According to rev-vdW-DF2, benzotriazole adsorbed on bare W(110) (coverage 0.88 per nm², intact) has a shortest bond from adsorbate C to surface W of 2.21 Å.

According to transition-state theory on r2SCAN+rVV10, the reaction [C5H7O2]* + Hf(NMe2)4 → NMe2* + [C5H7O2]Hf(NMe2)3* (Hf(NMe2)4 = tetrakis(dimethylamido)hafnium) at a full inhibitor layer of acetylacetone (enol) (bound by Hacac + OH* → C5H7O2* + H2O; 3.0 per nm²) on hydroxylated monoclinic ZrO2(-111), with 4.5 bridging OH per nm² (1.33 nm² cell, gas at 10 Pa) (remark: not checked against measurements; from a constrained structure, not a true saddle; the final products' energy is unknown; with estimated vibrations) has a log10(r_net / s⁻¹) per site at 150 °C, competing reactions neglected of -47.9, a log10(r_net / s⁻¹) per site at 250 °C, competing reactions neglected of -40.3 and a log10(r_net / s⁻¹) per site at 350 °C, competing reactions neglected of -35.1.

At the r2SCAN+rVV10 level, GaN:B (4.17 cat%), layered hexagonal structure with the layers fixed flat (clamped to the wurtzite phase's (0001) plane at -1% biaxial strain, one quasi-random Ga46B2N48 cell) shows an average effective coordination number of Ga of 3.1, a mean bond length around Ga of 1.832 Å, an average effective coordination number of B of 3.0, a mean bond length around B of 1.469 Å, an average effective coordination number of N of 2.9 and a mean bond length around N of 1.789 Å.

At the r2SCAN on PBEsol geometries level, interstitial C at the 1/2⟨110⟩ 60° dislocation in Rh (Fm-3m) (Burgers vector 1/2⟨110⟩, line along ⟨110⟩, glide plane (111), one defect per 8.0 Å of line) (remark: this method missed its lab check in other metals) shows a defect–dislocation interaction energy, with attraction counted as positive of 0.72 eV.

At the ωB97M-V/SMD//B3LYP-D4 level, the NH3-assisted Si-O hydrolysis step in aqueous etching of SiO2 (modeled by the SiF3-OSi(OH)3 cluster) (3 further explicit waters, etchant at 1 mol/L, associative path) (remark: this method missed its lab check) shows a gas-phase electronic contribution to ΔG‡ at 25 °C of 131.1 kJ mol⁻¹, a solvation contribution to the Gibbs free energy of activation (implicit solvent, 25 °C) of -67.5 kJ mol⁻¹, a ΔZPE‡ at 25 °C of -7.9 kJ mol⁻¹, a thermal contribution to the activation enthalpy (excluding zero-point energy) at 25 °C of -7.4 kJ mol⁻¹ and an entropic contribution (−TΔS‡) to the Gibbs free energy of activation at 25 °C of 16.4 kJ mol⁻¹.

At the transition-state theory on r2SCAN+rVV10 (no better than guessing on published processes) level, the initial uptake of MoCl5 after the inhibitor butylphosphonic acid (100 Pa; a full layer wherever it stays) on pristine Mo(110) compared to a-Ta2O5 with a surface OH density of 4.7 per nm² (precursor at 10 Pa) (remark: this method missed its lab check on sticking probabilities; first steps on ideal surfaces, not a film's selectivity; one patch of a glass that a learned potential made; the limits are for a further step that takes 1 s or no time; the slab has a lower form; this approach missed its lab check on selectivity; uptake on Ta2O5 may be too high) shows a lower limit of log10 of the uptake-rate ratio Mo(110)/Ta2O5 at 250 °C of -15.6 and an upper limit of log10(R_Mo(110)/R_Ta2O5) for uptake at 250 °C of 22.0.

At the r2SCAN level, a defect pair of an interstitial hydrogen atom and a lanthanum substitutional on hafnium (H(i)–La(Hf)) in ordered Hf0.5Zr0.5O2 (Pc, No. 7) (an ordered alloy, in its lowest form at each charge) (remark: not checked against measurements) shows a V_rel (q = -2, EF = VBM) of 16.6 Å³, a V_rel (q = -2, EF = CBM) of 12.5 Å³, a dE_f/dε_∥ ((001) biaxial strain, tension positive, charge state -2, EF = E_VBM) of -209 meV/% and a strain coefficient of the formation energy for uniaxial stress along [100], tension positive, charge state q = -2, EF = VBM of -32 meV/%.

According to r2SCAN+rVV10, an SnS-type monolayer of GeS (at -1% biaxial strain, uniform polarization reversal at fixed lattice, s is the path length over all atoms) (remark: not checked against measurements; the gap closes away from the polar form, so it's sensitive to the k-mesh) has a ΔE at s = 0.17 Å relative to the starting configuration of 50.3 meV per 4-atom cell, a ΔE at s = 0.4 Å relative to the starting configuration of 326.8 meV per 4-atom cell, a ΔE at s = 0.68 Å relative to the starting configuration of 573.6 meV per 4-atom cell, a ΔE at s = 1.08 Å relative to the starting configuration of 297.0 meV per 4-atom cell and a ΔE at s = 1.43 Å relative to the starting configuration of 253.2 meV per 4-atom cell.

At the harmonic transition-state theory on optB88-vdW//rev-vdW-DF2 level, the reaction cyclo[CCHCHCHCHCH]* → cyclo[CCCHCHCHCH]* + H* on Si-terminated hexagonal MoSi2(10-11) (remark: the same calculation in rev-vdW-DF2 missed its lab check on barriers) shows a log10(k1/s⁻¹), forward step, T = 200 °C of 3.2, a log10(k1/s⁻¹), forward step, T = 300 °C of 4.8, a log10(k1/s⁻¹), forward step, T = 400 °C of 5.9 and a log10(k_rev/s⁻¹) at 300 °C, per site at unit coverages of 1.2.

According to harmonic transition-state theory on optB88-vdW//rev-vdW-DF2, the reaction Ru(C6H6)(chd)* → Ru(cyclo[CH2CHCHCHCHCH])(C6H6)* + H* on Ru(0001) precovered with 10.1 H per nm² (1.59 nm² cell, chd: 1,3-cyclohexadiene) (remark: the same calculation in rev-vdW-DF2 missed its lab check on clean surfaces' barriers; the search may have missed a lower arrangement of the layer; any barrier to entering the layer is left out; may be too fast, as any rise to the separated fragments isn't counted) has a log₁₀ of the reaction probability per gas-surface collision at 300 °C, without blocking by the layer of -1.3.

At the harmonic transition-state theory on RPBE//rev-vdW-DF2 level, CH3CH(ads) → CH3(ads) + CH(ads) on TaSi2(10-12) with Si termination shows a log10(k1/s⁻¹), forward step, T = 200 °C of -5.2, a log10(k1/s⁻¹), forward step, T = 300 °C of -1.9, a log10(k1/s⁻¹), forward step, T = 400 °C of 0.4 and a log10(k_rev/s⁻¹) at 300 °C, per site at unit coverages of -4.9.

At the ωB97X-D3(BJ) level, gaseous FeH2(CO)4 shows a μ_tot of 0.67 D.